First-principles data

With HSE06 on r²SCAN geometries, we obtain for a Ga atom (bonded to 5 O; 3.16 Å from the defect) at interstitial H (charge -1; as H on metal; nearest metals Ga at 1.9 Å, In at 1.9 Å, Ga at 3.0 Å, Ga at 3.2 Å and Ga at 3.5 Å) in indium gallium oxide (amorphous, 1 In per 5 Ga) (remark: such values missed their lab check; a learned potential made the glass; usually not the lowest form at this charge) a quadrupole coupling C_Q of ⁷¹Ga of 15.5 MHz. With HSE06 on r²SCAN geometries, we obtain for a Ga atom (bonded to 4 O; 2.79 Å from the defect) at an O vacancy with one H 2.6 Å away (charge -1; as H on metal; the missing O was bonded to 4 Ga; the metals nearest to the vacant site are Ga at 1.5 Å, Ga at 1.8 Å, Ga at 2.3 Å, Ga at 2.3 Å and Ga at 3.3 Å) in amorphous Ga2O3 (remark: such values missed their lab check; a learned potential made the glass; metals trap two of the electrons) a quadrupole coupling C_Q of ⁷¹Ga of -25.3 MHz.